Calculated properties

Crystal, Space group, System, Functional, Result
indium beta-alumina (InAl11O17), -, -, HSE, computed minimum direct band gap 4.80 eV
ThVO4Br, C2/m, -, r2SCAN+rVV10, magnetization M 0.0 Bohr magnetons per atom
monoclinic GaRuO4, P21/c, -, r²SCAN, magnetization M 0.0 Bohr magnetons per atom
orthorhombic InAlP2, Pna21, -, HSEsol, static dielectric constant 11
Ta5VRe4, P4/mmm, (001) surface, GGA-PBEsol, surface formation energy 3.5 J m⁻²
monoclinic YTiNbO6, P21/c, -, TASK, computed TASK lowest direct band gap minus fundamental band gap 0.00 eV
rhombohedral KTlSe, R3m, start: r²SCAN, G0W0 from r2SCAN, smallest vertical quasi-particle gap at the G₀W₀ level with an r²SCAN reference 2.53 eV; difference between the direct and fundamental band gaps (G0W0 from r2SCAN) 0.18 eV
orthorhombic RuGaAl, Fdd2, -, r²SCAN, ΔE_f -0.6 eV per atom
hexagonal PaOs3B, P63/mmc, -, r2SCAN+rVV10, volumetric mass density 18.24 g/cm^3; energy relative to competing phases 89 meV per atom; energy of cohesion 8.12 eV per atom; density of states at the Fermi energy 0.27 per eV per atom
FeGeSi30, P1, -, r²SCAN, modulus of rigidity 64 GPa; Young's modulus (Y) 156 GPa
orthorhombic SrCoN, Cmcm, -, r²SCAN, volumetric mass density 4.75 g/cm^3; energy relative to competing phases 34 meV per atom; energy of cohesion 4.33 eV per atom; density of states at the Fermi energy 0.23 per eV per atom
ScAl(BO3)2, R-3, "temperature: 300, grain: 20", Boltzmann equation in r2SCAN, "κ_l,avg (300 K, phonon BTE, r2SCAN) 20.86 W m⁻¹ K⁻¹; lattice thermal conductivity along the least conductive direction at 300 K (BTE, r2SCAN) 18.85 W m⁻¹ K⁻¹; ratio of maximum to minimum directional lattice thermal conductivity at 300 K from the Boltzmann transport equation with the r2SCAN functional 1.16; average phonon linewidth-to-frequency ratio at 300 K from the Boltzmann transport equation with r2SCAN 0.90 %; off-diagonal share of the lattice thermal conductivity at 300 K from r2SCAN Boltzmann transport 2.00 %; direction-averaged κ_L (r2SCAN, 300 K, 20 nm grains) 7.9 W m⁻¹ K⁻¹"
orthorhombic Al6Sb4Te3, Imm2, -, r2SCAN+rVV10, "lattice contribution to the thermal conductivity at 300 K, maximized over direction (Boltzmann equation, r2SCAN functional) 13.33 W m⁻¹ K⁻¹"
rhombohedral SnSe2, R-3m, -, r2SCAN+rVV10, B_0 31 GPa
cubic La6YS8, Fm-3m, -, r2SCAN with the coupling to phonons, γ (r2SCAN) 17.37 mJ/(mol K²)
orthorhombic CaGa2N2, Pnnm, -, r²SCAN, volumetric mass density 5.11 g/cm^3; energy relative to competing phases 108 meV per atom; energy of cohesion 4.14 eV per atom